DFT results

1. SmNaSe2(11-20) slab in #166, d_slab = 8.4 Å: GGA-PBEsol net spin moment 1.25 Bohr magnetons per atom
2. Sn4HfS2Se8 in #156, substitutional P on the S site (P_S) (site 2 of 2), P doping level: 12.5%: HSE06+D3(BJ) computed E_gap (HOMO-LUMO) 0.320 eV, total magnetization of the cell 1 μ_B, maximum local spin moment 0.291 μ_B
3. Zr2MoRh in P4/mmm, W substituting for Mo, 1 in 8: r²SCAN electronic DOS in a window of about ±0.4 eV centered on the Fermi energy 0.766 states/eV per atom
4. PtIn5 in P21/m, (100) surface, 12.5 Å film: r2SCAN+SOC computed band gap Eg 0.00 eV
5. FeYSi in #129: BEEF-vdW computed band gap Eg 0.00 eV
6. BiSnTi4N2 in #187: HSE12 computed band gap Eg 0.00 eV
7. SnCd2Pd3Gd3 in #38: GGA-PBEsol electronic DOS in a window of about ±0.4 eV centered on the Fermi energy 0.870 states/eV per atom, spin polarisation in the vicinity of the Fermi level -24.07 %, maximum local spin moment 7.027 μ_B, ΔH_mix relative to GdPdSn (P-62m) and GdPdCd (P-62m) 7.775 meV per atom
8. Zr5FePt2 in Pbam, (100) surface, 3.6 Å film: r²SCAN work function 3.05 eV
9. Sn2SO3 in #166: r²SCAN harmonic mean of the directional hole effective masses 5.822 m_0, Hill shear modulus 50.40 GPa, E_Hill 126.2 GPa, ΔH_mix relative to SnS2 (Fd-3m) and SnO2 (Fd-3m) -6.902 meV per atom, ν (Hill average) 0.252, vL (polycrystal) 5.351 km s⁻¹
10. CaAsP2 in #2: r²SCAN Hill shear modulus 31.87 GPa, E_Hill 79.73 GPa, ν (Hill average) 0.251, vL (polycrystal) 5.314 km s⁻¹, polycrystalline shear wave velocity 3.064 km s⁻¹, Debye temperature ΘD from the average sound velocity 363.5 K
11. Pd5Fe2 in #2, substitutional Al on the Fe site (Al_Fe), 1 of 8 replaced: DFT-LDA electronic DOS in a window of about ±0.4 eV centered on the Fermi energy 0.810 states/eV per atom, spin polarisation in the vicinity of the Fermi level -55.33 %, total magnetization of the cell 27.53 μ_B, maximum local spin moment 3.134 μ_B
12. TlRbI2(11-20) slab in #160, d_slab = 9.8 Å: HISS EA 1.91 eV